Computed values

HSE06 gives an O atom (bonded to 2 Si at 1.64 to 1.66 Å with an angle of 137°; 1.7 Å from the defect's centre; 1.9 Å into the amorphous SiO2 from the interface) at a Si dangling bond (backed by two O and one Si) (charge 0; spin moment 1 μB; 1.4 Å into the amorphous SiO2 from the interface) in a stack of (111)Si/SiO2 structure (remark: one small model of the interface) a ground-state O partial charge from intrinsic atomic orbitals of -0.90 e. HSE06 gives an O atom (bonded to 1 O at 1.46 Å and 3 Hf at 2.11 to 2.28 Å; 3.6 Å from the defect's centre; 3.8 Å into the amorphous HfO2 from the interface) at an O vacancy with added 2 F (charge +2; 1.5 Å into the amorphous HfO2 from the interface) in a stack of all-amorphous HfO2-on-InGa3Zn2O8 stack (remark: one small model of the interface; includes a wider rearrangement of the stack) a ground-state O partial charge from intrinsic atomic orbitals of -0.38 e. HSE06 gives an added O atom (bonded to 1 Si at 1.60 Å and 1 Hf at 1.96 Å with an angle of 128°; 1.4 Å into the amorphous SiO2 from the interface) at interstitial O (charge -2; 1.4 Å into the amorphous SiO2 from the interface) in a stack of all-amorphous HfO2-on-SiO2 stack (remark: one small model of the interface; includes a wider rearrangement of the stack) a ground-state O partial charge from intrinsic atomic orbitals of -0.84 e. HSE06 predicts that an added O atom (bonded to 2 Si at 1.59 to 1.73 Å with an angle of 134°; 1.1 Å into the amorphous SiO2 from the Si0.75Ge0.25/SiO2 interface at the channel's upper face) at a Si dangling bond (backed by one Ge, one O and one Si) with added O (charge -1; 0.3 Å into the amorphous SiO2 from the Si0.75Ge0.25/SiO2 interface at the channel's upper face) in a stack of HfO2/SiO2/Si0.75Ge0.25(001) (channel strained to Si) (remark: one small model of the interface; the alloy is an ordered stand-in) has a ground-state O partial charge from intrinsic atomic orbitals of -0.90 e.